DFT results

Calculations on L11 PtCo with PBEsol yield a density of 16.16 g/cm³, a mean distance to the nearest neighbour of 2.621 Å, a lattice constant a of 2.665 Å, a lattice constant c of 12.73 Å and a mean distance from the Co site to its 12 nearest neighbours of 2.643 Å. Experiment gives PtCo (phase not stated) a density of 15.74 g/cm³ (annealed, partially ordered).